Simulation summary

We ran HSE06 on Ba3P2F4 (C222) and found that its calculated min. direct gap is 1.30 eV and its calculated E<sub>g</sub> (with SOC) is 1.29 eV.
We ran r2SCAN on Ba<sub>2</sub>LuO<sub>5</sub> (barium lutetium oxide) (No. 2) (remark: the magnetic order is undecided) and found that its largest atom-resolved magnetic moment is 0.27 μ_B, its magnetisation μ<sub>0M</sub> is 0.04 T, its absolute DOS spin polarization at E<sub>F</sub> is 70 % and its energy gain of the FM state over the most stable alternative spin configuration is 0.0 meV per magnetic atom.
We ran r2SCAN on Fe<sub>2</sub>GaGe (iron gallium germanide) (No. 123) and found that its volume is 13 Å3/atom.
When the Y-Co-Cu compound YCo<sub>4</sub>Cu (No. 187) is calculated with r2SCAN, the formation energy from the elements is 0.0 eV atom⁻¹.
When AlSbSiO6 (P42nm) is calculated with r2SCAN+rVV10, the formation energy from the elements is -2.6 eV atom⁻¹.
We ran r2SCAN on the Nb-Mn-Rh compound NbMn<sub>2</sub>Rh<sub>3</sub> (No. 187) and found that its density ρ is 9.70 g/cm³, its energy relative to competing phases is 166 meV/atom, its atomisation energy per atom is 5.17 eV atom⁻¹ and its Fermi-level density of states is 0.66 per eV per atom.
We ran r2SCAN+U on Fe<sub>2</sub>OF<sub>4</sub> (No. 38) and found that its G is 43 GPa and its tensile modulus is 115 GPa.
We ran HSE06 on Bi<sub>4</sub>Tc<sub>3</sub>O<sub>12</sub> (bismuth technetium oxide) (No. 41) and found that its calculated bandgap energy is 2.4 eV.